Task: estimate the DD-PBE0 on HSE06 geometries result for a N-on-B antisite (N_{B}) in h-boron nitride (P63/mmc) (at the measured lattice, charge -1, spin 1/2, about Cs symmetry, nucleus: B with 3 N at 1.45 to 1.48 Å, 2.5 Å from the atom with the most spin, mean of 2 alike) (remark: a lower, rearranged state exists).
Answer: ¹¹B Fermi contact term A_iso 10.4 MHz, b(¹¹B) (A∥ = a + 2b) 2.06 MHz, CQ(¹¹B) 3.41 MHz and integrated spin magnetization in the atom's Voronoi volume 0.032 electrons